crystal; symmetry; method; result
ZnIr; No. 12; r²SCAN; "field gradient Vzz (Zn) -5.11 ×10²¹ V/m²; field gradient's asymmetry (Zn) 0.23; quadrupole coupling size (Zn) 15.1 MHz; highest NQR line (Zn) 4.48 MHz"
SnRh4La2As3; No. 115; r²SCAN; "field gradient Vzz (La) -4.98 ×10²¹ V/m²; field gradient's asymmetry (La) 0.89; quadrupole coupling size (La) 24.8 MHz; highest NQR line (La) 4.86 MHz; field gradient Vzz (Sn) -18.4 ×10²¹ V/m²; field gradient's asymmetry (Sn) 0.00"
BaSr3Mg8; P3m1; r²SCAN; "field gradient Vzz (Ba) 1.27 ×10²¹ V/m²; field gradient's asymmetry (Ba) 0.00; quadrupole coupling size (Ba) 7.27 MHz; highest NQR line (Ba) 3.64 MHz"
Zn3Rh4Si; No. 166; r²SCAN; "field gradient Vzz (Si) -1.38 ×10²¹ V/m²; field gradient's asymmetry (Si) 0.00"
Mn2AgCl6; No. 162; r2SCAN+U; "field gradient Vzz (Cl) -12.2 ×10²¹ V/m²; field gradient's asymmetry (Cl) 0.73; quadrupole coupling size (Cl) 24.0 MHz; highest NQR line (Cl) 13.0 MHz"
RuFrCl6; No. 166; r2SCAN+rVV10; "field gradient Vzz (Fr) 8.28 ×10²¹ V/m²; field gradient's asymmetry (Fr) 0.03; field gradient Vzz (Ru) -0.32 ×10²¹ V/m²; field gradient's asymmetry (Ru) 0.30; quadrupole coupling size (Ru) 3.52 MHz; highest NQR line (Ru) 1.04 MHz"
ZnBaAsO; No. 164; r²SCAN; "field gradient Vzz (Ba) 10.9 ×10²¹ V/m²; field gradient's asymmetry (Ba) 0.00; quadrupole coupling size (Ba) 61.9 MHz; highest NQR line (Ba) 31.0 MHz; field gradient Vzz (Zn) 1.39 ×10²¹ V/m²; field gradient's asymmetry (Zn) 0.00"
AgIrS2; P2/c; r²SCAN; "field gradient Vzz (Ag) -19.9 ×10²¹ V/m²; field gradient's asymmetry (Ag) 0.12; field gradient Vzz (S) 1.06 ×10²¹ V/m²; field gradient's asymmetry (S) 0.75; quadrupole coupling size (S) 1.79 MHz; highest NQR line (S) 0.975 MHz"